| Formula | Space group | Case | Method | Remark | Result | measured |
|---|---|---|---|---|---|---|
| Hf2Ni | Fm-3m, no. 225 | - | vdW-DF-C09 | - | lowest optical phonon at the zone centre (negative if imaginary) 152.4 cm⁻¹ | - |
| Al2GaAs3 | I-4m2, no. 119 | [001] axis strained uniaxially by -1% | GFN1-xTB (tight binding) | - | lowest optical phonon at the zone centre (negative if imaginary) 59.75 cm⁻¹ | - |
| carborundum | P3m1, no. 156 | - | DFT (PBEsol) | - | lowest optical phonon at the zone centre (negative if imaginary) 163.2 cm⁻¹; mean electronic relative permittivity 7.160; long-wavelength refractive index (mean over directions) 2.676; birefringence (extraordinary less ordinary index) 0.042 | SiC (hexagonal (moissanite), P63mc): refractive index 2.65 (single crystal); SiC (moissanite, P63mc): size of the birefringence 0.043 (synthetic); SiC (phase not stated): electronic permittivity 6.7 (approximate) |
| Ti2Si3C5 | R3m, no. 160 | same cell size and shape as Zr2Si3C5 | DFT (PBE) | - | lowest optical phonon at the zone centre (negative if imaginary) 85.79 cm⁻¹ | - |
| ferroelectric lithium metaniobate | - | - | DFT (PBEsol) | - | lowest optical phonon at the zone centre (negative if imaginary) 149.1 cm⁻¹; mean electronic relative permittivity 5.482 | electronic permittivity 4.5 (single crystal, at 1060 nm, square of refractive index at 1.06 um) |
| CuAlTi2O6 | R3 | -1.2% biaxial strain in the (0001) plane | DFT (r2SCAN) | - | lowest optical phonon at the zone centre (negative if imaginary) 93.67 cm⁻¹ | - |
| MgCaTe4 | P21/c, no. 14 | - | DFT (PBEsol) | doubtful | lowest optical phonon at the zone centre (negative if imaginary) 26.40 cm⁻¹ | - |
| AlIn2Sb2As | P3m1, no. 156 | under biaxial strain of +1.2% in the (0001) plane | DFT (PBEsol) | - | lowest optical phonon at the zone centre (negative if imaginary) 32.24 cm⁻¹ | - |
| Hf5SnN8 | F-43m, no. 216 | - | PET-OMat-S (machine-learned potential) | - | lowest optical phonon at the zone centre (negative if imaginary) 65.34 cm⁻¹ | - |
| Al2PAs | R3m, no. 160 | [11-20] axis strained uniaxially by +0.75% | DFT (PBE) | - | lowest optical phonon at the zone centre (negative if imaginary) 89.84 cm⁻¹ | - |
| CoF2 | P42/mnm | +0.8% biaxial strain in the (001) plane | SevenNet-l3i5 (machine-learned potential) | - | lowest optical phonon at the zone centre (negative if imaginary) 64.43 cm⁻¹ | - |
| ω-titanium | - | under biaxial strain of +1% in the (10-10) plane | PET-OMAD-S (machine-learned potential) | - | lowest optical phonon at the zone centre (negative if imaginary) 95.73 cm⁻¹ | - |